Calculated properties

At the rev-vdW-DF2 level, an ordered monolayer of the phosphonic acid C6H7O3P (R-PO(OH)2 → RPO3H* + H*, R = phenyl, H* on a surface anion) on bare tetragonal SrTiO3(001), TiO2-ended (3.3 molecules/nm², 1 per cell) (remark: not checked against measurements) shows a monolayer formation energy per molecule from the uncoated substrate and the vapor (negative values favorable) of -3.33 eV and a ΔE$_{rxn}$ per unit area (vs uncoated surface + gas, negative if exothermic) of -11.0 eV/nm².

According to optB88-vdW on rev-vdW-DF2 geometries, an ordered monolayer of C6H6O (R-OH → RO* + ½ H2, R = phenyl) on clean Rh(111) (3.22 molecules/nm², 1 per cell) (remark: not checked against measurements) has a monolayer formation energy per molecule from the uncoated substrate and the vapor (negative values favorable) of -0.92 eV.

According to rev-vdW-DF2, an ordered monolayer of the silanetriol C11H26O4Si (O-H* + R-Si(OH)3 → O-Si(OH)2R* + H2O, R = 11-hydroxyundecyl) on OH-saturated 4H-SiC(0001), each outermost Si carrying one OH (4.07 molecules/nm², 1 per cell) (remark: not checked against measurements; on the hexagonally stacked one of this polytype's two terraces; the silanes aren't cross-linked) has a monolayer formation energy per molecule from the uncoated substrate and the vapor (negative values favorable) of -1.34 eV and a ΔE$_{rxn}$ per unit area (vs uncoated surface + gas, negative if exothermic) of -5.5 eV/nm².

According to rev-vdW-DF2, an ordered monolayer of the thiol C18H38S (R-SH → RS* + ½ H2, R = octadecyl) on bare CoSi2(111), ending in a Si-Co-Si trilayer (4.1 molecules/nm², 2 per cell) (remark: not checked against measurements) has a monolayer formation energy per molecule from the uncoated substrate and the vapor (negative values favorable) of -2.82 eV, a ΔE$_{rxn}$ per unit area (vs uncoated surface + gas, negative if exothermic) of -11.5 eV/nm² and a Φ$_{bare}$ of 5.32 eV.

At the r2SCAN+rVV10 on rev-vdW-DF2 geometries level, an ordered monolayer of C6H6O (R-OH → RO* + H*, R = phenyl, H* on a surface anion) on clean rutile SnO$_2$ (110) surface (2.33 molecules/nm², 1 per cell) (remark: not checked against measurements; sensitive to the slab's thickness) shows a monolayer formation energy per molecule from the uncoated substrate and the vapor (negative values favorable) of -2.55 eV.

At the rev-vdW-DF2 level, an ordered monolayer of the phosphonic acid C11H25O3P (R-PO(OH)2 → RPO3H* + ½ H2, R = undecyl) on clean Ag(111) (4.63 molecules/nm², 1 per cell) (remark: not checked against measurements) shows a monolayer formation energy per molecule from the uncoated substrate and the vapor (negative values favorable) of -1.88 eV, a ΔE$_{rxn}$ per unit area (vs uncoated surface + gas, negative if exothermic) of -8.7 eV/nm² and a Φ$_{bare}$ of 4.77 eV.

At the r2SCAN+rVV10 on rev-vdW-DF2 geometries level, an ordered monolayer of the carboxylic acid C12H25NO2 (R-COOH → RCOO* + H*, R = 11-aminoundecyl, H* on a surface anion) on pristine AlN(10$\bar{1}$0) (4.32 molecules/nm², 2 per cell) (remark: not checked against measurements) shows a monolayer formation energy per molecule from the uncoated substrate and the vapor (negative values favorable) of -5.11 eV.

According to r2SCAN+rVV10 on rev-vdW-DF2 geometries, an ordered monolayer of the phosphonic acid C6H7O3P (R-PO(OH)2 → RPO3H* + ½ H2, R = phenyl) on clean Pt(111) (4.28 molecules/nm², 2 per cell) (remark: not checked against measurements) has a monolayer formation energy per molecule from the uncoated substrate and the vapor (negative values favorable) of -1.36 eV and a Φ$_{bare}$ of 5.84 eV.

At the BEEF-vdW on rev-vdW-DF2 geometries level, an ordered monolayer of the phosphonic acid C6H7O3P (R-PO(OH)2 → RPO3H* + ½ H2, R = phenyl) on clean Re(0001) (5.08 molecules/nm², 2 per cell) (remark: not checked against measurements) shows a monolayer formation energy per molecule from the uncoated substrate and the vapor (negative values favorable) of -1.90 eV and a Φ$_{bare}$ of 5.24 eV.

At the rev-vdW-DF2 level, an ordered monolayer of the thiol C6HF5S (R-SH → RS* + ½ H2, R = pentafluorophenyl) on pristine NiAl(110) (3.46 molecules/nm², 2 per cell) (remark: not checked against measurements) shows a monolayer formation energy per molecule from the uncoated substrate and the vapor (negative values favorable) of -1.36 eV, a ΔE$_{rxn}$ per unit area (vs uncoated surface + gas, negative if exothermic) of -4.7 eV/nm² and a Φ$_{bare}$ of 4.91 eV.

At the optB88-vdW on rev-vdW-DF2 geometries level, an ordered monolayer of the alkyne C20H38 (R-C≡CH → RCC* + ½ H2, R = octadecyl) on clean Co(0001) (3.81 molecules/nm², 1 per cell) (remark: not checked against measurements) shows a monolayer formation energy per molecule from the uncoated substrate and the vapor (negative values favorable) of -3.90 eV.

According to BEEF-vdW on rev-vdW-DF2 geometries, an ordered monolayer of the alkene C8H3F5 (Si-H* + R-CH=CH2 → Si-CH2CH2R*, R = pentafluorophenyl) on Si(111) surface whose outermost atoms are each bonded to one terminal H (2.61 molecules/nm², 1 per cell) (remark: not checked against measurements) has a monolayer formation energy per molecule from the uncoated substrate and the vapor (negative values favorable) of -1.51 eV.

At the optB88-vdW on rev-vdW-DF2 geometries level, an ordered monolayer of the thiol C12H26S (R-SH → RS* + ½ H2, R = dodecyl) on clean Ru(10$\bar{1}$0) (3.49 molecules/nm², 2 per cell) (remark: not checked against measurements) shows a monolayer formation energy per molecule from the uncoated substrate and the vapor (negative values favorable) of -3.60 eV.

According to rev-vdW-DF2, an ordered monolayer of the phosphonic acid C8H19O3P (R-PO(OH)2 → RPO3* + H2, R = octyl) on clean Ni(111) (4.81 molecules/nm², 1 per cell) (remark: not checked against measurements) has a monolayer formation energy per molecule from the uncoated substrate and the vapor (negative values favorable) of -1.30 eV, a ΔE$_{rxn}$ per unit area (vs uncoated surface + gas, negative if exothermic) of -6.2 eV/nm² and a Φ$_{bare}$ of 5.38 eV.

At the optB88-vdW on rev-vdW-DF2 geometries level, an ordered monolayer of the amine C8H19N (R-NH2 → RNH2*, R = octyl) on bare WC(0001), ending in W (4.55 molecules/nm², 1 per cell) (remark: not checked against measurements) shows a monolayer formation energy per molecule from the uncoated substrate and the vapor (negative values favorable) of -1.98 eV.

At the optB88-vdW on rev-vdW-DF2 geometries level, an ordered monolayer of the phosphonic acid C11H26NO3P (R-PO(OH)2 → RPO3H* + H*, R = 11-aminoundecyl, H* on a surface anion) on bare wurtzite ZnO(10$\bar{1}$0) (2.98 molecules/nm², 1 per cell) (remark: not checked against measurements) shows a monolayer formation energy per molecule from the uncoated substrate and the vapor (negative values favorable) of -4.57 eV.

According to BEEF-vdW on rev-vdW-DF2 geometries, an ordered monolayer of the phosphonic acid C11H25O3P (R-PO(OH)2 → RPO3H* + ½ H2, R = undecyl) on clean Ir(111) (5.24 molecules/nm², 1 per cell) (remark: not checked against measurements; a thicker slab probably binds a little more strongly) has a monolayer formation energy per molecule from the uncoated substrate and the vapor (negative values favorable) of -1.11 eV.

At the BEEF-vdW on rev-vdW-DF2 geometries level, an ordered monolayer of the phosphonic acid C4H11O3P (R-PO(OH)2 → RPO3H* + ½ H2, R = butyl) on clean Pd(111) (4.36 molecules/nm², 2 per cell) (remark: not checked against measurements; r2SCAN+rVV10's magnetism here may be an artefact) shows a monolayer formation energy per molecule from the uncoated substrate and the vapor (negative values favorable) of -0.66 eV and a Φ$_{bare}$ of 5.47 eV.

At the r2SCAN+rVV10 on rev-vdW-DF2 geometries level, an ordered monolayer of the carboxylic acid C19H38O2 (R-COOH → RCOO* + ½ H2, R = octadecyl) on pristine ZrN(100) (4.77 molecules/nm², 1 per cell) (remark: not checked against measurements) shows a monolayer formation energy per molecule from the uncoated substrate and the vapor (negative values favorable) of -4.56 eV and a Φ$_{bare}$ of 2.29 eV.

According to BEEF-vdW on rev-vdW-DF2 geometries, an ordered monolayer of the carboxylic acid C12H22O2 (R-COOH → RCOO* + ½ H2, R = undec-10-enyl) on clean Ta(110) (3.72 molecules/nm², 2 per cell) (remark: not checked against measurements; a carboxylate has bent over, and binds through its carbon too) has a monolayer formation energy per molecule from the uncoated substrate and the vapor (negative values favorable) of -3.59 eV.

At the optB88-vdW on rev-vdW-DF2 geometries level, an ordered monolayer of the phosphonic acid C6H7O3P (R-PO(OH)2 → RPO3H* + ½ H2, R = phenyl) on pristine TiC(100) (4.29 molecules/nm², 2 per cell) (remark: not checked against measurements) shows a monolayer formation energy per molecule from the uncoated substrate and the vapor (negative values favorable) of -2.39 eV.

At the optB88-vdW on rev-vdW-DF2 geometries level, an ordered monolayer of the alcohol C12H26O (R-OH → RO* + ½ H2, R = dodecyl) on bare Au(111) (4.58 molecules per nm², 1 per cell) (remark: not checked against measurements; without the herringbone reconstruction) shows a monolayer formation energy per molecule from the uncoated substrate and the vapor (negative values favorable) of -0.59 eV.

At the r2SCAN+rVV10 on rev-vdW-DF2 geometries level, an ordered monolayer of the carboxylic acid C9H18O2 (R-COOH → RCOO* + H*, R = octyl, H* on a surface anion) on bare hex-La$_2$O$_3$(0001) (2.99 molecules/nm², 2 per cell) (remark: not checked against measurements; includes a rearrangement of the surface) shows a monolayer formation energy per molecule from the uncoated substrate and the vapor (negative values favorable) of -2.61 eV.

At the BEEF-vdW on rev-vdW-DF2 geometries level, an ordered monolayer of the amine C12H27N (R-NH2 → RNH2*, R = dodecyl) on β-Ga$_2$O$_3$, clean (010) surface (4.37 molecules/nm², 3 per cell) (remark: not checked against measurements; the uncoated surface has a lower, rebuilt form; includes a rearrangement of the surface) shows a monolayer formation energy per molecule from the uncoated substrate and the vapor (negative values favorable) of -2.01 eV.

At the rev-vdW-DF2 level, an ordered monolayer of the phosphonic acid C12H27O3P (R-PO(OH)2 → RPO3H* + ½ H2, R = dodecyl) on clean Ti(0001) (4.49 molecules/nm², 1 per cell) (remark: not checked against measurements; r2SCAN+rVV10's magnetism here may be an artefact; without spin, though the layer may be magnetic) shows a monolayer formation energy per molecule from the uncoated substrate and the vapor (negative values favorable) of -4.79 eV and a ΔE$_{rxn}$ per unit area (vs uncoated surface + gas, negative if exothermic) of -21.5 eV/nm².

According to BEEF-vdW on rev-vdW-DF2 geometries, an ordered monolayer of the amine C10H6F17N (R-NH2 → RNH2*, R = 1H,1H,2H,2H-perfluorodecyl) on bare GaN(10-10) (3.04 molecules per nm², 1 per cell) (remark: not checked against measurements; protons moved, so the layer isn't quite the equation's product) has a monolayer formation energy per molecule from the uncoated substrate and the vapor (negative values favorable) of -2.65 eV.

At the rev-vdW-DF2 level, an ordered monolayer of the silanetriol C18H40O3Si (O-H* + R-Si(OH)3 → O-Si(OH)2R* + H2O, R = octadecyl) on hydroxylated m-HfO$_2$($\bar{1}$11) (terminal OH: 2.3 per nm², bridging OH: 2.3 per nm²) (2.29 molecules/nm², 1 per cell) (remark: not checked against measurements; the silanes aren't cross-linked; protons moved, so the layer isn't quite the equation's product; includes a rearrangement of the surface) shows a monolayer formation energy per molecule from the uncoated substrate and the vapor (negative values favorable) of -3.00 eV and a ΔE$_{rxn}$ per unit area (vs uncoated surface + gas, negative if exothermic) of -6.9 eV/nm².

According to r2SCAN+rVV10 on rev-vdW-DF2 geometries, an ordered monolayer of C6H6O (R-OH → RO* + H*, R = phenyl, H* on a surface anion) on clean rutile GeO$_2$ (110) surface (2.8 molecules/nm², 1 per cell) (remark: not checked against measurements; sensitive to the slab's thickness) has a monolayer formation energy per molecule from the uncoated substrate and the vapor (negative values favorable) of -1.98 eV.